DFT results

With r2SCAN meta-GGA, we obtain for a (110) thin film of Rh₈Pt (about 11 Å thick ({100} on the underlying cubic axes), with Co for the outermost Rh) a magnetization M of 0.89 Bohr magnetons per atom. Calculations on a sheet of MgMn2Cl6 (C2/m) (2 layers) with HISS (remark: not the ground state) yield a magnetization M of 1.11 Bohr magnetons per atom. With HSE06 hybrid DFT, we obtain for a (110) slab of CrTiCN (P4mm) (10.4 Å film) a magnetization M of 0.60 Bohr magnetons per atom. With HSE06 hybrid DFT, we obtain for Co₃NiPt₄ (P1) a magnetization M of 1.08 Bohr magnetons per atom. Calculations on a (112̄0) slab of CoAg (P3m1) (8.1 Å film) with GGA-PBEsol yield a magnetization M of 0.86 Bohr magnetons per atom. Calculations on the (11-20) surface of Ti4CrAlC2 (P-6m2) (4.5 Å film) with r2SCAN meta-GGA (remark: doubtful: the cells may be in different spin or electronic states, so their differences needn't come from the stated change) yield a magnetization M of 0.25 Bohr magnetons per atom. Calculations on the (11-20) surface of Fe6Co (R-3) (5.2 Å film) with r2SCAN meta-GGA yield a magnetization M of 2.73 Bohr magnetons per atom. With HSE06 hybrid DFT, we obtain for a (110) slab of MnFe₃Ni (I4mm) (5.9 Å film) a magnetization M of 2.65 Bohr magnetons per atom.